rev-vdW-DF2 predicts that solid Li4Rb4(OtBu)8 (molecular lattice, space group P21, primitive-cell Z = 2) has a shortest intermolecular C-H contact of 2.88 Å, a shortest intermolecular C-C contact of 3.73 Å and a shortest intermolecular Rb-C contact of 3.75 Å.